Simulation summary

compound  system  method  remark  result
P63mc ZnO containing 1.2×10²¹ cm⁻³ of Y_Zn substitutional defects (2.78% of Zn sites)  periodic neutral impurities, r2SCAN lattice of the undoped host, spin-orbit coupling neglected  HSE06 on r²SCAN geometries  this method missed its lab check  calculated band gap change of the undoped host at the same electron concentration in a jellium background -0.136 eV; absorption-edge blueshift for the pristine host with as many added electrons and a uniform compensating background 1.223 eV; optical effective mass of the undoped host with the same number of electrons added in a jellium background 0.437 m_0; unscreened ħω_p (undoped host, same electron count, jellium background) 1.93 eV
R3m InGaZnO₄ with 11.1% of the Ga atoms replaced by Ti (1.4×10²¹ cm⁻³)  layered Ga/Zn ordering, periodically repeated neutral impurities, r2SCAN lattice of the pure host crystal, spin-orbit coupling not included  DFT-r2SCAN  the same calculation in HSE06 missed its lab check  calculated band gap change of the undoped host at the same electron concentration in a jellium background -0.002 eV; absorption-edge blueshift for the pristine host with as many added electrons and a uniform compensating background 1.355 eV; optical effective mass of the undoped host with the same number of electrons added in a jellium background 0.465 m_0; unscreened ħω_p (undoped host, same electron count, jellium background) 2.01 eV
heavily doped SiGe (F-43m) with 1.56% substitution of Si by B ([B] = 3.7×10²⁰ cm⁻³)  ordered alloy, neutral dopants in a periodic supercell, undoped r2SCAN lattice parameters, without SOC  DFT-r2SCAN  the same calculation in HSE06 missed its lab check  calculated band-gap change ΔE_g for jellium hole doping of the pure host to the same carrier concentration 0.008 eV; m*_h,opt of the undoped host at matched carrier density with jellium compensation 0.299 m_0; unscreened plasma energy of the pristine host with as many holes and a uniform compensating background charge 1.30 eV
P-doped SiGe (F-43m, 6.25% of Ge sites substituted, 1.5×10²¹ cm⁻³)  ordered alloy, neutral dopants in a periodic supercell, undoped r2SCAN lattice parameters, without SOC  LAK on r²SCAN geometries  the same calculation in HSE06 missed its lab check  calculated band gap change of the undoped host at the same electron concentration in a jellium background -0.008 eV
ZnO (P63mc) with Zr on 2.08% of the Zn sites (8.8×10²⁰ cm⁻³)  periodic array of neutral dopants, at the undoped r2SCAN lattice, no spin-orbit coupling  LAK on r²SCAN geometries  the same calculation in HSE06 missed its lab check  calculated band gap change of the undoped host at the same electron concentration in a jellium background -0.015 eV; absorption-edge blueshift for the pristine host with as many added electrons and a uniform compensating background 1.605 eV; optical effective mass of the undoped host with the same number of electrons added in a jellium background 0.519 m_0; unscreened ħω_p (undoped host, same electron count, jellium background) 2.16 eV
InP (F-43m) with C on 3.12% of the P sites (6.1×10²⁰ cm⁻³)  periodic array of neutral dopants, at the undoped r2SCAN+rVV10 lattice, no spin-orbit coupling  HSE06 on r²SCAN geometries  this method missed its lab check  calculated band-gap change ΔE_g for jellium hole doping of the pure host to the same carrier concentration -0.007 eV; upward shift of the absorption onset energy (pristine host, same hole density, uniform neutralising background) 0.332 eV; m*_h,opt of the undoped host at matched carrier density with jellium compensation 0.495 m_0; unscreened plasma energy of the pristine host with as many holes and a uniform compensating background charge 1.31 eV
4H-SiC (P63mc) with a substitutional Al concentration of 3.0×10²¹/cm³ (6.25% of Si lattice sites)  ordered array of neutral impurities on hexagonal (h) sites, 4 nearest-neighbor C, pure host's r2SCAN lattice, local symmetry 3m, spin-orbit coupling neglected  LAK on r²SCAN geometries  the same calculation in HSE06 missed its lab check; another form is close in energy, and other methods may prefer it  calculated band-gap change ΔE_g for jellium hole doping of the pure host to the same carrier concentration 0.077 eV; m*_h,opt of the undoped host at matched carrier density with jellium compensation 1.13 m_0; unscreened plasma energy of the pristine host with as many holes and a uniform compensating background charge 1.92 eV
2H-MoS2 (P63/mmc) with V on 2% of the Mo sites (3.7×10²⁰ cm⁻³)  bulk layered crystal, periodic array of neutral dopants, at the undoped r2SCAN+rVV10 lattice, no spin-orbit coupling  TASK on r²SCAN+rVV10 geometries  the same calculation in HSE06 missed its lab check; the band edge that is followed isn't the host's outermost in this method  calculated band-gap change ΔE_g for jellium hole doping of the pure host to the same carrier concentration 0.003 eV
2H-MoS₂ (P63/mmc) with a substitutional Ta_Mo density of 3.7×10²⁰ cm⁻³ (2% of the Mo sublattice)  layered crystal in bulk form, neutral dopant superlattice, r2SCAN+rVV10 cell parameters of the undoped host, SOC excluded  TASK on r²SCAN+rVV10 geometries  the same calculation in HSE06 missed its lab check; the band edge that is followed isn't the host's outermost in this method  calculated band-gap change ΔE_g for jellium hole doping of the pure host to the same carrier concentration 0.003 eV
Bi-substituted Si₃Ge (P-4m2, 2.08% of Si atoms replaced, dopant density 7.5×10²⁰ cm⁻³)  ordered alloy, periodic array of neutral dopants, site beside 2 Si and 2 Ge, at the undoped r2SCAN lattice, site symmetry mm2, no spin-orbit coupling  HSE06 on r²SCAN geometries  this method missed its lab check; another form is close in energy, and other methods may prefer it  calculated band gap change of the undoped host at the same electron concentration in a jellium background -0.038 eV
Bi-substituted Si₃Ge (P-4m2, 2.08% of Ge atoms replaced, dopant density 2.5×10²⁰ cm⁻³)  ordered alloy, neutral dopants in a periodic supercell, undoped r2SCAN lattice parameters, without SOC  LAK on r²SCAN geometries  the same calculation in HSE06 missed its lab check  calculated band gap change of the undoped host at the same electron concentration in a jellium background 0.002 eV
Si₃Ge in the P-4m2 structure with 4.17% Ga occupancy of the Si sublattice (1.5×10²¹ cm⁻³)  ordered alloy, periodic array of neutral dopants, site beside 2 Si and 2 Ge, at the undoped r2SCAN lattice, site symmetry mm2, no spin-orbit coupling  DFT-r2SCAN  the same calculation in HSE06 missed its lab check; another form is close in energy, and other methods may prefer it  calculated band-gap change ΔE_g for jellium hole doping of the pure host to the same carrier concentration 0.032 eV; m*_h,opt of the undoped host at matched carrier density with jellium compensation 0.376 m_0; unscreened plasma energy of the pristine host with as many holes and a uniform compensating background charge 2.35 eV
2H-MoTe2 (P63/mmc) with As on 2.08% of the Te sites (5.4×10²⁰ cm⁻³)  bulk layered crystal, periodic array of neutral dopants, at the undoped r2SCAN+rVV10 lattice, no spin-orbit coupling  TASK on r²SCAN+rVV10 geometries  the same calculation in HSE06 missed its lab check  calculated band-gap change ΔE_g for jellium hole doping of the pure host to the same carrier concentration 0.003 eV
ZnO:Ga (P6₃mc) with [Ga] = 8.8×10²⁰ cm⁻³ (2.08% of Zn sites)  periodic neutral impurities, r2SCAN lattice of the undoped host, spin-orbit coupling neglected  HSE06 on r²SCAN geometries  this method missed its lab check  calculated band gap change of the undoped host at the same electron concentration in a jellium background -0.105 eV; absorption-edge blueshift for the pristine host with as many added electrons and a uniform compensating background 1.056 eV; optical effective mass of the undoped host with the same number of electrons added in a jellium background 0.411 m_0; unscreened ħω_p (undoped host, same electron count, jellium background) 1.72 eV
Si (Fd-3m) with Bi on 3.12% of the Si sites (1.5×10²¹ cm⁻³)  periodic array of neutral dopants, at the undoped r2SCAN lattice, no spin-orbit coupling  LAK on r²SCAN geometries  the same calculation in HSE06 missed its lab check  calculated band gap change of the undoped host at the same electron concentration in a jellium background -0.009 eV; optical effective mass of the undoped host with the same number of electrons added in a jellium background 0.388 m_0; unscreened ħω_p (undoped host, same electron count, jellium background) 2.35 eV
c-Si (Fd-3m) at a substitutional Ga doping level of 2.3×10²⁰ cm⁻³ (atomic fraction 0.463%)  periodic neutral impurities, r2SCAN lattice of the undoped host, spin-orbit coupling neglected  TASK on r²SCAN geometries  the same calculation in HSE06 missed its lab check  calculated band-gap change ΔE_g for jellium hole doping of the pure host to the same carrier concentration 0.005 eV; m*_h,opt of the undoped host at matched carrier density with jellium compensation 0.305 m_0; unscreened plasma energy of the pristine host with as many holes and a uniform compensating background charge 1.02 eV
P63mc ZnO containing 2.6×10²¹ cm⁻³ of Ti_Zn substitutional defects (6.25% of Zn sites)  periodic neutral impurities, r2SCAN lattice of the undoped host, spin-orbit coupling neglected  HSE06 on r²SCAN geometries  this method missed its lab check  calculated band gap change of the undoped host at the same electron concentration in a jellium background -0.273 eV; absorption-edge blueshift for the pristine host with as many added electrons and a uniform compensating background 1.819 eV; optical effective mass of the undoped host with the same number of electrons added in a jellium background 0.531 m_0; unscreened ħω_p (undoped host, same electron count, jellium background) 2.62 eV
ZnO:Hf (P6₃mc) with [Hf] = 8.8×10²⁰ cm⁻³ (2.08% of Zn sites)  periodic neutral impurities, r2SCAN lattice of the undoped host, spin-orbit coupling neglected  LAK on r²SCAN geometries  the same calculation in HSE06 missed its lab check  calculated band gap change of the undoped host at the same electron concentration in a jellium background -0.015 eV; absorption-edge blueshift for the pristine host with as many added electrons and a uniform compensating background 1.605 eV; optical effective mass of the undoped host with the same number of electrons added in a jellium background 0.519 m_0; unscreened ħω_p (undoped host, same electron count, jellium background) 2.16 eV
c-Ge (Fd-3m) at a substitutional Bi doping level of 2.0×10²⁰ cm⁻³ (atomic fraction 0.463%)  periodic dopants in charge state q = 0, undoped lattice parameters from r2SCAN, w/o SOC, CB edge taken as E_c(L)  DFT-r2SCAN  the same calculation in HSE06 missed its lab check; the band edge that is followed isn't the host's outermost in this method  calculated band gap change of the undoped host at the same electron concentration in a jellium background -0.002 eV
2H-MoS2 (P63/mmc) with Nb on 12.5% of the Mo sites (2.3×10²¹ cm⁻³)  bulk layered crystal, periodic array of neutral dopants, at the undoped r2SCAN+rVV10 lattice, no spin-orbit coupling  TASK on r²SCAN+rVV10 geometries  the same calculation in HSE06 missed its lab check; the band edge that is followed isn't the host's outermost in this method  calculated band-gap change ΔE_g for jellium hole doping of the pure host to the same carrier concentration 0.017 eV
heavily doped InAs (F-43m) with 3.12% substitution of As by Ge ([Ge] = 5.6×10²⁰ cm⁻³)  periodically arranged neutral impurities, cell dimensions from r2SCAN+rVV10 for the undoped crystal, no spin-orbit interaction  HSE06 on r²SCAN geometries  this method missed its lab check  calculated band-gap change ΔE_g for jellium hole doping of the pure host to the same carrier concentration -0.008 eV; upward shift of the absorption onset energy (pristine host, same hole density, uniform neutralising background) 0.382 eV; m*_h,opt of the undoped host at matched carrier density with jellium compensation 0.449 m_0; unscreened plasma energy of the pristine host with as many holes and a uniform compensating background charge 1.31 eV
nitrogen-doped 3C-SiC (F-43m) with [N_C] = 7.6×10²⁰ cm⁻³ (1.56% of that sublattice)  periodic neutral impurities, r2SCAN lattice of the undoped host, spin-orbit coupling neglected  LAK on r²SCAN geometries  the same calculation in HSE06 missed its lab check  calculated band gap change of the undoped host at the same electron concentration in a jellium background -0.025 eV; optical effective mass of the undoped host with the same number of electrons added in a jellium background 0.350 m_0; unscreened ħω_p (undoped host, same electron count, jellium background) 1.72 eV
cubic In₂O₃ (space group Ia-3) in which Sn replaces 3.12% of the In atoms (9.5×10²⁰ cm⁻³)  ordered array of neutral impurities, 6 nearest-neighbor O, pure host's r2SCAN lattice, local symmetry -3, spin-orbit coupling neglected  HSE06 on r²SCAN geometries  this method missed its lab check; another form is close in energy, and other methods may prefer it  calculated band gap change of the undoped host at the same electron concentration in a jellium background -0.108 eV; absorption-edge blueshift for the pristine host with as many added electrons and a uniform compensating background 1.134 eV; optical effective mass of the undoped host with the same number of electrons added in a jellium background 0.368 m_0; unscreened ħω_p (undoped host, same electron count, jellium background) 1.89 eV
heavily doped SiGe (F-43m) with 3.7% substitution of Si by Bi ([Bi] = 8.7×10²⁰ cm⁻³)  ordered alloy, neutral dopants in a periodic supercell, undoped r2SCAN lattice parameters, without SOC  DFT-r2SCAN  the same calculation in HSE06 missed its lab check  calculated band gap change of the undoped host at the same electron concentration in a jellium background -0.010 eV; optical effective mass of the undoped host with the same number of electrons added in a jellium background 0.376 m_0; unscreened ħω_p (undoped host, same electron count, jellium background) 1.78 eV
2H-MoS₂ (space group P63/mmc) doped with 2.3×10²¹ cm⁻³ tantalum occupying 12.5% of the molybdenum sites  layered crystal in bulk form, neutral dopant superlattice, r2SCAN+rVV10 cell parameters of the undoped host, SOC excluded  LAK on r²SCAN+rVV10 geometries  the same calculation in HSE06 missed its lab check  calculated band-gap change ΔE_g for jellium hole doping of the pure host to the same carrier concentration 0.011 eV; m*_h,opt of the undoped host at matched carrier density with jellium compensation 0.978 m_0; unscreened plasma energy of the pristine host with as many holes and a uniform compensating background charge 1.80 eV
Si-doped InP (F-43m, 6.25% of P sites substituted, 1.2×10²¹ cm⁻³)  periodically arranged neutral impurities, cell dimensions from r2SCAN+rVV10 for the undoped crystal, no spin-orbit interaction  TASK on r²SCAN geometries  the same calculation in HSE06 missed its lab check  calculated band-gap change ΔE_g for jellium hole doping of the pure host to the same carrier concentration 0.029 eV; upward shift of the absorption onset energy (pristine host, same hole density, uniform neutralising background) 0.529 eV; m*_h,opt of the undoped host at matched carrier density with jellium compensation 0.526 m_0; unscreened plasma energy of the pristine host with as many holes and a uniform compensating background charge 1.79 eV
R3m phase of InGaZnO₄ with germanium impurities occupying 6.25% of the indium lattice sites (7.7×10²⁰ per cm³)  layered Ga/Zn ordering, periodically repeated neutral impurities, r2SCAN lattice of the pure host crystal, spin-orbit coupling not included  DFT-r2SCAN  the same calculation in HSE06 missed its lab check  calculated band gap change of the undoped host at the same electron concentration in a jellium background -0.001 eV; absorption-edge blueshift for the pristine host with as many added electrons and a uniform compensating background 1.007 eV; optical effective mass of the undoped host with the same number of electrons added in a jellium background 0.390 m_0; unscreened ħω_p (undoped host, same electron count, jellium background) 1.65 eV
SnO₂ (tetragonal, P42/mnm) with 2.08% F occupancy of the O site (1.1×10²¹ cm⁻³)  periodic neutral impurities, r2SCAN lattice of the undoped host, spin-orbit coupling neglected  LAK on r²SCAN geometries  the same calculation in HSE06 missed its lab check  calculated band gap change of the undoped host at the same electron concentration in a jellium background -0.002 eV; absorption-edge blueshift for the pristine host with as many added electrons and a uniform compensating background 1.446 eV; optical effective mass of the undoped host with the same number of electrons added in a jellium background 0.407 m_0; unscreened ħω_p (undoped host, same electron count, jellium background) 1.97 eV
c-Ge (Fd-3m) at a substitutional Bi doping level of 8.1×10²⁰ cm⁻³ (atomic fraction 1.85%)  periodic dopants in charge state q = 0, undoped lattice parameters from r2SCAN, w/o SOC, CB edge taken as E_c(L)  HSE06 on r²SCAN geometries  this method missed its lab check; the band edge that is followed isn't the host's outermost in this method  calculated band gap change of the undoped host at the same electron concentration in a jellium background -0.035 eV
heavily doped InAs (F-43m) with 1.56% substitution of As by S ([S] = 2.8×10²⁰ cm⁻³)  periodically arranged neutral impurities, cell dimensions from r2SCAN+rVV10 for the undoped crystal, no spin-orbit interaction  TASK on r²SCAN geometries  the same calculation in HSE06 missed its lab check  calculated band gap change of the undoped host at the same electron concentration in a jellium background -0.011 eV
heavily doped SiGe (F-43m) with 3.7% substitution of Ge by Al ([Al] = 8.7×10²⁰ cm⁻³)  ordered alloy, neutral dopants in a periodic supercell, undoped r2SCAN lattice parameters, without SOC  DFT-r2SCAN  the same calculation in HSE06 missed its lab check  calculated band-gap change ΔE_g for jellium hole doping of the pure host to the same carrier concentration 0.019 eV; m*_h,opt of the undoped host at matched carrier density with jellium compensation 0.326 m_0; unscreened plasma energy of the pristine host with as many holes and a uniform compensating background charge 1.92 eV
SnO2 (P42/mnm) with Br on 2.08% of the O sites (1.1×10²¹ cm⁻³)  periodic array of neutral dopants, at the undoped r2SCAN lattice, site symmetry m, no spin-orbit coupling  TASK on r²SCAN geometries  the same calculation in HSE06 missed its lab check; another form is close in energy, and other methods may prefer it  calculated band gap change of the undoped host at the same electron concentration in a jellium background -0.021 eV; absorption-edge blueshift for the pristine host with as many added electrons and a uniform compensating background 1.390 eV; optical effective mass of the undoped host with the same number of electrons added in a jellium background 0.412 m_0; unscreened ħω_p (undoped host, same electron count, jellium background) 1.96 eV